DFT results

According to r2SCAN, hexagonal Y₃PdNiCuAl₃ (space group P6̄, hexagonal) has a phonon-limited in-plane resistivity ρ_ab at 300 K of 39.35 μΩ·cm, a c-axis ρ_e-ph at 300 K of 25.28 μΩ·cm, an EPC constant λ of 0.388 and an electron mean free path (EMFP) at 300 K of 5.013 nm.
At the r2SCAN level, ScZrRh2 (space group P4/mmm) shows a phonon-limited in-plane resistivity ρ_ab at 300 K of 22.08 μΩ·cm, a c-axis ρ_e-ph at 300 K of 19.60 μΩ·cm, an EPC constant λ of 0.599 and an electron mean free path (EMFP) at 300 K of 4.918 nm.
According to PBEsol, BaRhSnGe2 (space group I4mm) (on the lattice of BaNiSnGe2) has a phonon-limited in-plane resistivity ρ_ab at 300 K of 20.76 μΩ·cm, a c-axis ρ_e-ph at 300 K of 17.84 μΩ·cm, an EPC constant λ of 0.304 and an electron mean free path (EMFP) at 300 K of 11.17 nm.
According to PBEsol, Ba4SiP (space group P4/mmm) (remark: doubtful) has a phonon-limited in-plane resistivity ρ_ab at 300 K of 96.06 μΩ·cm, a c-axis ρ_e-ph at 300 K of 109.7 μΩ·cm, an EPC constant λ of 0.322 and an electron mean free path (EMFP) at 300 K of 3.580 nm.